Calculated properties

According to the mean of r2SCAN and BEEF-vdW, O/Ni(111) at -2.5% strain has a ΔE_ads(O, θ = 1/4 ML) of -2.25 eV, an adsorption energy of oxygen on increasing the coverage from 1/4 to 1/2 ML of -1.09 eV, an E_ads(O) from 1/2 to 1 ML of 0.58 eV, a Φ(1/4 ML) − Φ(clean) of 0.94 eV, a frequency of the oxygen vibration normal to the surface at 1/4 ML coverage of 529 cm-1 and an energy change on swapping the surface and subsurface layers under oxygen of 0.00 eV per atom.
According to the mean of r2SCAN and BEEF-vdW, O/Al(111) at +7.5% strain has a ΔE_ads(O, θ = 1/4 ML) of -4.49 eV, an adsorption energy of oxygen on increasing the coverage from 1/4 to 1/2 ML of -5.00 eV, an E_ads(O) from 1/2 to 1 ML of -5.38 eV, a Φ(1/4 ML) − Φ(clean) of -0.10 eV, a frequency of the oxygen vibration normal to the surface at 1/4 ML coverage of 361 cm-1 and an energy change on swapping the surface and subsurface layers under oxygen of 0.00 eV per atom.
At the BEEF-vdW (Quantum ESPRESSO) level, an O-covered Sc monolayer on Sc/Hf(0001) shows a ΔE_ads(O, θ = 1/4 ML) of -6.05 eV.
According to r2SCAN (VASP, free layers: 3, k points: 12, layers: 7), O/Ir(111) at +1.3% strain has a ΔE_ads(O, θ = 1/4 ML) of -1.80 eV and a Φ(1/4 ML) − Φ(clean) of 0.19 eV.
According to r2SCAN (our DFT code, free layers: 2, k points: 12, layers: 4), O on Re/Tc/Re(0001) (ε = -2%) has a ΔE_ads(O, θ = 1/4 ML) of -3.67 eV and a Φ(1/4 ML) − Φ(clean) of 0.16 eV.
At the HSE06 (VASP, free layers: 2, layers: 4) level, O/Pt(111) at +1% strain shows a ΔE_ads(O, θ = 1/4 ML) of -1.48 eV and a Φ(1/4 ML) − Φ(clean) of 0.32 eV.
At the r2SCAN (VASP, four layers) level, adsorbed oxygen on a single-layer Ru skin on Ag(111) (slab strained by -1%) shows a ΔE_ads(O, θ = 1/4 ML) of -4.13 eV and a Φ(1/4 ML) − Φ(clean) of -0.25 eV.
According to HSE06 (our DFT code, free layers: 2, k points: 12, layers: 4), O/Re(0001) at -0.4% strain has a ΔE_ads(O, θ = 1/4 ML) of -3.71 eV and a Φ(1/4 ML) − Φ(clean) of 0.09 eV.
According to RPA (VASP, free layers: 2, layers: 4), O/Y(0001) at +2% strain has a ΔE_ads(O, θ = 1/4 ML) of -6.61 eV.
At the the mean of r2SCAN and BEEF-vdW level, O/Ti(0001) at +2% strain shows a ΔE_ads(O, θ = 1/4 ML) of -6.12 eV, an adsorption energy of oxygen on increasing the coverage from 1/4 to 1/2 ML of -5.84 eV, an E_ads(O) from 1/2 to 1 ML of -5.08 eV, a Φ(1/4 ML) − Φ(clean) of -0.18 eV, a frequency of the oxygen vibration normal to the surface at 1/4 ML coverage of 458 cm-1 and an energy change on swapping the surface and subsurface layers under oxygen of 0.00 eV per atom.
According to r2SCAN (our DFT code, free layers: 2, k points: 12, layers: 4), oxygen on a monolayer of Pd on Rh on Ir(111) has a ΔE_ads(O, θ = 1/4 ML) of -1.14 eV and a Φ(1/4 ML) − Φ(clean) of 0.76 eV.
At the the mean of r2SCAN and BEEF-vdW level, oxygen on Sc(0001) at +2% strain shows a ΔE_ads(O, θ = 1/4 ML) of -6.57 eV, an adsorption energy of oxygen on increasing the coverage from 1/4 to 1/2 ML of -6.51 eV, an E_ads(O) from 1/2 to 1 ML of -6.40 eV, a Φ(1/4 ML) − Φ(clean) of 0.04 eV, a frequency of the oxygen vibration normal to the surface at 1/4 ML coverage of 258 cm-1 and an energy change on swapping the surface and subsurface layers under oxygen of 0.00 eV per atom.
According to the mean of r2SCAN and BEEF-vdW, adsorbed oxygen on a single-layer Rh skin on Pt(111) (slab strained by +7%) has a ΔE_ads(O, θ = 1/4 ML) of -2.63 eV, an adsorption energy of oxygen on increasing the coverage from 1/4 to 1/2 ML of -2.10 eV, an E_ads(O) from 1/2 to 1 ML of -1.75 eV, a Φ(1/4 ML) − Φ(clean) of 0.29 eV, a frequency of the oxygen vibration normal to the surface at 1/4 ML coverage of 340 cm-1 and an energy change on swapping the surface and subsurface layers under oxygen of 0.20 eV per atom.
According to the mean of r2SCAN and BEEF-vdW, O on Co/Ni/Co(0001) (ε = +1%) has a ΔE_ads(O, θ = 1/4 ML) of -2.77 eV, an adsorption energy of oxygen on increasing the coverage from 1/4 to 1/2 ML of -1.75 eV, an E_ads(O) from 1/2 to 1 ML of -1.17 eV, a Φ(1/4 ML) − Φ(clean) of 0.49 eV, a frequency of the oxygen vibration normal to the surface at 1/4 ML coverage of 477 cm-1 and an energy change on swapping the surface and subsurface layers under oxygen of 0.11 eV per atom.
According to the mean of r2SCAN and BEEF-vdW, oxygen on a monolayer of Mo on Ir(111) at +0.8% strain has a ΔE_ads(O, θ = 1/4 ML) of -4.32 eV, a Φ(1/4 ML) − Φ(clean) of -0.20 eV and an energy change on swapping the surface and subsurface layers under oxygen of 0.63 eV per atom.
According to the mean of r2SCAN and BEEF-vdW, O on Ru/Rh/Ru(0001) (ε = -2%) has a ΔE_ads(O, θ = 1/4 ML) of -2.81 eV, a Φ(1/4 ML) − Φ(clean) of 0.25 eV and an energy change on swapping the surface and subsurface layers under oxygen of 0.11 eV per atom.
According to PET-MAD (a learned potential), O/Re/Cu/Re(0001) has a ΔE_ads(O, θ = 1/4 ML) of -5.14 eV, an adsorption energy of oxygen on increasing the coverage from 1/4 to 1/2 ML of -4.60 eV, an E_ads(O) from 1/2 to 1 ML of -4.20 eV and a frequency of the oxygen vibration normal to the surface at 1/4 ML coverage of 522 cm-1.
At the HSE06 (our DFT code, free layers: 4, k points: 12, layers: 7) level, O on Al/Mo/Al(111) (ε = +2%) shows a ΔE_ads(O, θ = 1/4 ML) of -4.26 eV and a Φ(1/4 ML) − Φ(clean) of 0.04 eV.
According to r2SCAN (VASP, free layers: 2, k points: 12, layers: 4, spin orbit: False), adsorbed oxygen on a single-layer Pt skin on Os(0001) (slab strained by +4.5%) has a ΔE_ads(O, θ = 1/4 ML) of -0.91 eV and a frequency of the oxygen vibration normal to the surface at 1/4 ML coverage of 427 cm-1.
At the the mean of r2SCAN and BEEF-vdW level, oxygen on a monolayer of Ru on Pd on Pt(111) at -0.7% strain shows a ΔE_ads(O, θ = 1/4 ML) of -3.22 eV and an energy change on swapping the surface and subsurface layers under oxygen of 0.36 eV per atom.
At the the mean of r2SCAN and BEEF-vdW level, O/Ag(111) at -4% strain shows a ΔE_ads(O, θ = 1/4 ML) of -0.16 eV, an adsorption energy of oxygen on increasing the coverage from 1/4 to 1/2 ML of 0.83 eV, an E_ads(O) from 1/2 to 1 ML of 1.76 eV, a Φ(1/4 ML) − Φ(clean) of 1.65 eV, a frequency of the oxygen vibration normal to the surface at 1/4 ML coverage of 398 cm-1 and an energy change on swapping the surface and subsurface layers under oxygen of 0.00 eV per atom.
According to the mean of r2SCAN and BEEF-vdW, adsorbed oxygen on a single-layer Pd skin on Ru(0001) (slab strained by +3%) has a ΔE_ads(O, θ = 1/4 ML) of -0.83 eV, an adsorption energy of oxygen on increasing the coverage from 1/4 to 1/2 ML of -0.38 eV, an E_ads(O) from 1/2 to 1 ML of 0.83 eV, a Φ(1/4 ML) − Φ(clean) of 0.92 eV, a frequency of the oxygen vibration normal to the surface at 1/4 ML coverage of 426 cm-1 and an energy change on swapping the surface and subsurface layers under oxygen of -0.032 eV per atom.
According to HSE06 (our DFT code, free layers: 2, k points: 24, layers: 4), O/Rh(111) at +1.5% strain has a ΔE_ads(O, θ = 1/4 ML) of -1.95 eV and a Φ(1/4 ML) − Φ(clean) of 0.82 eV.
According to the mean of r2SCAN and BEEF-vdW, adsorbed oxygen on a single-layer Re skin on Os(0001) (slab strained by +2%) has a ΔE_ads(O, θ = 1/4 ML) of -3.62 eV, an adsorption energy of oxygen on increasing the coverage from 1/4 to 1/2 ML of -3.45 eV, an E_ads(O) from 1/2 to 1 ML of -3.13 eV, a Φ(1/4 ML) − Φ(clean) of -0.05 eV, a frequency of the oxygen vibration normal to the surface at 1/4 ML coverage of 529 cm-1 and an energy change on swapping the surface and subsurface layers under oxygen of 0.26 eV per atom.
According to BEEF-vdW (Quantum ESPRESSO, free layers: 2, layers: 4), atomic oxygen on the Pd monolayer supported on Os/Ru(0001) has a ΔE_ads(O, θ = 1/4 ML) of -0.80 eV and a frequency of the oxygen vibration normal to the surface at 1/4 ML coverage of 453 cm-1.
At the the mean of r2SCAN and BEEF-vdW level, the -2%-strained Co/Cu/Ni(111) surface (one Co layer) with adsorbed oxygen shows a ΔE_ads(O, θ = 1/4 ML) of -2.59 eV, an adsorption energy of oxygen on increasing the coverage from 1/4 to 1/2 ML of -1.64 eV, an E_ads(O) from 1/2 to 1 ML of -0.95 eV, a Φ(1/4 ML) − Φ(clean) of 0.37 eV, a frequency of the oxygen vibration normal to the surface at 1/4 ML coverage of 513 cm-1 and an energy change on swapping the surface and subsurface layers under oxygen of 0.43 eV per atom.
According to HSE06 (our DFT code, free layers: 2, k points: 12, layers: 4), O/Tc(0001) at -3% strain has a ΔE_ads(O, θ = 1/4 ML) of -3.42 eV and a Φ(1/4 ML) − Φ(clean) of 0.43 eV.
According to HSE06 (our DFT code, free layers: 2, k points: 12, layers: 4), oxygen on a monolayer of Rh on Ru on Os(0001) at +3% strain has a ΔE_ads(O, θ = 1/4 ML) of -2.05 eV and a Φ(1/4 ML) − Φ(clean) of 0.52 eV.
According to BEEF-vdW (VASP), the +0.6%-strained Re/Os/Ru(0001) surface (one Re layer) with adsorbed oxygen has a ΔE_ads(O, θ = 1/4 ML) of -3.30 eV, an adsorption energy of oxygen on increasing the coverage from 1/4 to 1/2 ML of -3.11 eV and an E_ads(O) from 1/2 to 1 ML of -2.74 eV.
According to HSE06 (our DFT code, free layers: 2, k points: 12, layers: 4), adsorbed oxygen on a single-layer Re skin on Ir(111) (slab strained by +2%) has a ΔE_ads(O, θ = 1/4 ML) of -3.68 eV and a Φ(1/4 ML) − Φ(clean) of -0.07 eV.
According to r2SCAN (VASP, free layers: 3, k points: 12, layers: 7), oxygen on a monolayer of Mo on Rh on Os(0001) has a ΔE_ads(O, θ = 1/4 ML) of -4.36 eV, an adsorption energy of oxygen on increasing the coverage from 1/4 to 1/2 ML of -4.31 eV and an E_ads(O) from 1/2 to 1 ML of -3.81 eV.
At the r2SCAN (VASP, free layers: 2, k points: 12, layers: 4) level, an O-covered Pd monolayer on Pd/Pt(111) shows a ΔE_ads(O, θ = 1/4 ML) of -1.50 eV.